{"compound": "Zn₅Pt₂Ir", "space_group": "#139", "method": "r²SCAN", "Fermi-level DOS projected onto Ir 5d orbitals (per eV per Ir atom)": 0.51, "Fermi-level DOS projected onto Pt 5d orbitals (per eV per Pt atom)": 0.23, "Fermi-level DOS projected onto Zn 3d orbitals (per eV per Zn atom)": 0.010}
{"compound": "Os₂YSi₂", "space_group": "#139", "method": "r²SCAN", "Fermi-level DOS projected onto Y 4d orbitals (per eV per Y atom)": 0.58, "Fermi-level DOS projected onto Os 5d orbitals (per eV per Os atom)": 0.70, "Fermi-level DOS projected onto Si 3p orbitals (per eV per Si atom)": 0.15}
{"compound": "Ga₄Pd₃Ca₂", "space_group": "#64", "method": "r²SCAN", "Fermi-level DOS projected onto Ca 3d orbitals (per eV per Ca atom)": 0.38, "Fermi-level DOS projected onto Pd 4d orbitals (per eV per Pd atom)": 0.24, "Fermi-level DOS projected onto Ga 4s orbitals (per eV per Ga atom)": 0.060, "Fermi-level DOS projected onto Ga 4p orbitals (per eV per Ga atom)": 0.49}
{"compound": "ZnTi₄SbN₂", "space_group": "#187", "method": "r²SCAN", "Fermi-level DOS projected onto Ti 3d orbitals (per eV per Ti atom)": 1.13, "Fermi-level DOS projected onto Zn 3d orbitals (per eV per Zn atom)": 0.010, "Fermi-level DOS projected onto Sb 5s orbitals (per eV per Sb atom)": 0.012, "Fermi-level DOS projected onto Sb 5p orbitals (per eV per Sb atom)": 0.51, "Fermi-level DOS projected onto N 2p orbitals (per eV per N atom)": 0.050}